Simulation summary

Within HSE06-D3(BJ)//r²SCAN+rVV10, the reaction OH* + phenol → OPh* + H2O (surface group's replacement) on OH-terminated anatase TiO2(001) with 4.7 terminal OH groups per nm² (1.28 nm² surface cell) (remark: not checked against measurements) is found to have a barrier height referenced to the adsorbed state of 0.78 eV, a ΔE‡ measured from the infinitely separated reactants of -0.26 eV, an Eb,rev referenced to the adsorbed products of 0.24 eV and a max(Ej − Ei) over all states i and later states j of the reaction path, including the desorbed state of 0.78 eV.

Within ωB97M-V//ωB97X-D3(BJ), the gas-phase dissociation SnH(NMe2)2⁺ → SnH(NMe2) + NMe2⁺ (rearranged) (remark: not checked against measurements) is found to have a ΔE of dissociation at 0 K of 0.40 eV.

An O atom (bonded to C and Si, and to 2 W of the surface) of intact adsorbed Si(OEt)4 on clean W(110) (adsorbate coverage of 0.88 per nm²) was studied in PBEsol ΔSCF on r²SCAN+rVV10 geometries (remark: not checked against measurements; partly dissociated, with a bond stretched by over 18%; at best metastable, as a reacted form is lower), where its core-level O 1s binding-energy shift (relative to O bonded to C and Si in gaseous Si(OEt)4, after adding the adsorbate-free surface's work function) equals -0.38 eV.

Within r²SCAN+rVV10, an MFM capacitor at V = 0 (film: Pca21 Hf0.5Zr0.5O2 (001), both electrodes: TiN (111) with Ti termination) (8 cation planes thick, ordered alloy, rock-salt TiN strained to fit the film, abrupt single-domain model, polarization counted from cubic fluorite, with Pt in place of the metal of the electrode's first plane at its top interface, polarized away from the top interface, planes counted from the interface that the polarization points away from) (remark: not checked against measurements; an electrode reconstructed; the film became distorted at an interface) is found to have a mean cation Bader charge q_Bader in cation plane 7 of 2.55 e and a mean cation Bader charge q_Bader in cation plane 8 of 2.03 e.

the reaction AlH* → Al* + H* on Al-terminated NiAl(100) was studied in harmonic transition-state theory on RPBE//rev-vdW-DF2, where its 200 °C forward rate constant, log10(k/s⁻¹) equals 7.0, its 300 °C forward rate constant, log10(k/s⁻¹) equals 8.1, its 400 °C forward rate constant, log10(k/s⁻¹) equals 8.8 and its 300 °C reverse rate constant per site at unit coverages, log10(k/s⁻¹) equals 7.0.

Within B3LYP-D4/C-PCM with no outer waters, [Ti(C2H6O7P2)(H2O)4]⁺(aq) (octahedral, doublet, ligand bound by 2 phosphoryl O, protonated at alcohol O and phosphoryl O ×2; ligand, in any protonation state: 1-hydroxyethane-1,1-diphosphonate) is found to have a shortest bond length from Ti to the ligand's phosphoryl O of 1.913 Å, a longest Ti–O_phosphoryl bond length of 2.034 Å, a shortest Ti–OH2 bond length of 2.081 Å and a longest Ti–O(H2O) bond of 2.137 Å.

An O atom (bonded to 2 Ga and 1 Zn; to 3 Ga and 1 Zn without the defect; 3.03 Å from the defect) at an O vacancy holding one H (charge +1; as H on metal; the missing O was bonded to 2 Ga and 1 Zn; nearest metals Ga at 1.6 Å, Zn at 2.6 Å, Ga at 2.7 Å, Ga at 2.9 Å and Ga at 3.1 Å) in amorphous 1:2:1 indium-gallium-zinc oxide was studied in r2SCAN (remark: not checked against measurements; a learned potential made the glass; without the cell's charged background, about 0.2 eV higher per unit of positive charge; with the core hole its sign may differ), where its O 1s binding energy shift without final-state effects, relative to the O average in the defect-free film equals 0.29 eV and its initial-state ΔBE(O 1s) vs. the same atom without the defect equals -0.29 eV.

The band of the bend of OH bonded to Si (mixed with the Si-O stretch of OH bonded to Si; motion of the slab's own bonds; the lower in wavenumber of 2 such; one mode per cell) at the reacting site before the step O-MoCl4* + BEt3 → O-MoEtCl3* + BEt2Cl (earlier: MoCl5 binds at O-H and loses Cl as HCl) on OH-terminated α-cristobalite SiO2(101) with 4.9 single Si-OH groups per nm² (cell area 1.6 nm²) was studied in r²SCAN+rVV10, where its relative contribution of the named vibration to the band equals 45 %.

The Cl_C–P_C complex in 4H-carborundum (4H polytype, charge -1, spin 1/2, on the hexagonal site of C and the quasi-cubic site of C, about C1 symmetry, nucleus: C with 4 Si at 1.83 to 1.89 Å, 1.83 Å from the atom with the most spin) was studied in DD-PBE0 on HSE06 geometries (remark: probably depends on the cell's size), where its ¹³C Fermi contact term a equals 28.6 MHz, its b(¹³C) (where A∥ = a + 2b) equals 1.81 MHz and its atomic spin population (Voronoi partitioning) equals 0.029 electrons.

Within r2SCAN, migration of the rhodium interstitial in HfN (hafnium(III) nitride) (#225) is found to have a rhodium Bader net charge in the minimum-energy state of -1.46 e, a Rh magnetic moment in the lowest-energy configuration of 0 Bohr magnetons, a relaxation volume Ω_rel of the lowest-energy state of 25.9 Å3, a shortest Rh–N interatomic distance in the most stable configuration of 1.96 Å and a shortest Rh–Hf interatomic distance in the most stable configuration of 2.38 Å.

OH* → H* + O* on Rh(100) was studied in RPBE//rev-vdW-DF2 (remark: not checked against measurements), where its reaction energy for separately adsorbed reactants and products equals 0.17 eV.

Within LAK on r²SCAN geometries, GaAs (F-43m) with 6.25% of the Ga atoms replaced by Pb (1.4×10²¹ cm⁻³) (neutral dopants in a periodic supercell, undoped r2SCAN lattice parameters, without SOC) (remark: not checked against measurements; its carriers are neither clearly free nor bound) is found to have a magnetic moment per dopant atom of 0.91 Bohr magnetons, a local magnetic moment of Pb of 0.13 Bohr magnetons and a magnetic moment on the ligands of Pb of 0.38 Bohr magnetons.

An In atom (bonded to 6 O; 3.96 Å from the defect) at interstitial H (charge -1; as H on metal; nearest metals Ga at 1.7 Å, In at 1.9 Å, Ga at 3.0 Å, Ga at 3.3 Å and In at 3.3 Å) in amorphous In-Ga mixed oxide with a molar In-to-Ga ratio of 1:2 was studied in r2SCAN (remark: not checked against measurements; a learned potential made the glass; usually not the lowest form at this charge; without the cell's charged background, about 0.2 eV higher per unit of positive charge; with the core hole its sign may differ), where its In 1s binding energy shift without final-state effects, relative to the In average in the defect-free film equals 0.02 eV and its initial-state ΔBE(In 1s) vs. the same atom without the defect equals 0.09 eV.

Within harmonic transition-state theory on r²SCAN+rVV10//rev-vdW-DF2, the reaction NiCp(NO)* + H* → Ni(NO)* + CpH* on Ni-terminated δ-Ni2Si(100) (axes b < a < c) precovered with 7.6 H per nm² (surface cell area 1.05 nm²) (remark: the same calculation in rev-vdW-DF2 missed its lab check on clean surfaces' barriers; the layer rearranges into a higher form than its reference, and a lower one may exist; the surface itself rearranges; the barrier may be too low, as DFT didn't follow the whole path; DFT didn't follow the whole path; may be too fast, as any rise to the separated fragments isn't counted) is found to have a log10 of the forward rate constant in site⁻¹ s⁻¹ at 200 °C and unit coverages of 4.5, a log10 of the forward rate constant in site⁻¹ s⁻¹ at 300 °C and unit coverages of 5.9 and a log10 of the forward rate constant in site⁻¹ s⁻¹ at 400 °C and unit coverages of 6.9.

Within ωB97X-D3(BJ), the transition state of the gas-phase ligand exchange YCl3 + SiH2Cl2 → YHCl2 + SiHCl3 (singlet path, step 1 of 2) is found to have an yttrium–chlorine distance for the bond that the reaction cleaves of 2.62 Å, a Mayer bond order for the yttrium–chlorine bond that undergoes cleavage in the reaction of 0.53, a silicon–hydrogen distance for the bond that the reaction cleaves of 1.54 Å, a Mayer bond order for the silicon–hydrogen bond that undergoes cleavage in the reaction of 0.74, an yttrium–hydrogen distance for the bond that the reaction forms of 2.23 Å and a Mayer bond index of the Y-H bond that the reaction creates of 0.18.

Within HSE06 ΔSCF on r²SCAN+rVV10 geometries, an O atom (in HO2; bonded to H and O) of the adsorbed product of the step OH* + H2O2 → OOH* + H2O on hydroxylated β-Ga2O3(010), with 5.8 terminal OH and 5.8 bridging OH per nm² (coverage 0.73 per nm²) (remark: its lab check passed, but had no case like this; the product may have lower forms; less sure, as electrons probably drifted into a level that the hole pulls down) is found to have an EB(O 1s) (adsorbate-free surface E_vac = 0, calibrated to one experimental line) of 538.81 eV and an O 1s BE shift from the substrate signal of 3.06 eV.

Within DD-PBE0 on HSE06 geometries, the point defect Cu_La in hexagonal lanthanum sesquioxide (charge -1, spin 1/2, about Cs symmetry, nucleus: Cu with 4 O at 1.93 to 2.12 Å and 2 La at 3.20 Å, part of the defect and with the most spin) (remark: not checked against measurements) is found to have a CQ(⁶³Cu) of 40.0 MHz.

A C atom (bonded to 3 H and Al, and to Al of the surface) of intact adsorbed AlMeCl2 on bare α-Al2O3(0001) (coverage 0.73 per nm²) was studied in HSE06 ΔSCF on r²SCAN+rVV10 geometries (remark: its lab check passed, but had no case like this), where its EB(C 1s) (adsorbate-free surface E_vac = 0, calibrated to one experimental line) equals 289.58 eV.

The point defect C_N in sinoite (disilicon dinitride oxide) (spin-polarized, total moment 1 μB at charge state 0 and 0 μB at charge state -1) was studied in r2SCAN, where its total mass-weighted distortion ΔQ (0/-1) equals 1.20 amu^½ Å and its maximum atomic displacement between charge states 0 and -1 equals 0.12 Å.

Within r²SCAN+rVV10 on rescaled rev-vdW-DF2 geometries, In in place of one N atom 2.4 Å below the N-terminated ε-TaN(10-11) surface (remark: the same calculation in rev-vdW-DF2 missed its lab check on pure metals; metastable, as a structure with a displaced host atom lies over 1 eV lower; reference state: metastable, as a structure with a displaced host atom lies over 1 eV lower) is found to have an impurity segregation energy, E(this site) − E(same site type 4.8 Å deep) of -1.08 eV.

Within PBEsol, ZrO2:(Y,Nb) in the polar Pca2₁ phase, on 6.25% and 6.25% of cation sites respectively (Zr28Y2Nb2O64 SQS supercell, one configuration, matched to the polar phase's (001) plane at +2% biaxial strain, own lowest-energy orientation) (remark: not checked against measurements) is found to have an energy above the polar Pca2_1 film of -9.9 meV per formula unit.

The point defect Fe_Mg in ordered Mg0.5Zn0.5O (#26) (ordered alloy) was studied in HSE06 (remark: this method missed its lab check on levels), where its emission bandwidth at 300 K for hole capture by a center of charge 0 equals 0.68 eV.

C on N's site next to a vacancy of B in BN (F-43m) (charge 0, spin 1, about C3v symmetry) was studied in DD-PBE0 on HSE06 geometries (remark: such values missed their lab check; not corrected for spin contamination), where its electron spin dipole-dipole part of the fine-structure parameter D equals 4728 MHz and its magnitude of the zero-field splitting parameter E (spin-spin contribution only) equals 0.00 MHz.

Within r2SCAN, an O atom (bonded to 2 In and 1 Ga; 3.97 Å from the defect) at an O vacancy holding two H (charge 0; as two H on metals; the missing O was bonded to 3 Ga; nearest metals Ga at 2.0 Å, Ga at 2.1 Å, Ga at 2.5 Å, Ga at 3.4 Å and In at 3.5 Å) in amorphous In-Ga oxide (In:Ga = 1:5) (remark: such values missed their lab check; a learned potential made the glass) is found to have a ¹⁷O NMR quadrupolar coupling parameter C_Q of 4.37 MHz and a quadrupolar asymmetry of 0.47.